DFT results

compound  system  method  remark  result
rutile TiO2 with 1 Ti replaced by Nd and 1 interstitial hydrogen in a supercell of 8 formula units  energetically preferred among sampled configurations, mechanically free, P1 structure  DD-PBE0 on r2SCAN+rVV10 geometries  not checked against measurements; the rutile cell is partly reconstructed; 4f levels left out  theoretical band gap 3.89 eV
loss of Br⁻ from ZrCl3Br on gas-phase electron attachment to leave neutral ZrCl3  -  ωB97M-V//ωB97X-D3(BJ)  not checked against measurements  thermochemical threshold energy at 0 K 0.86 eV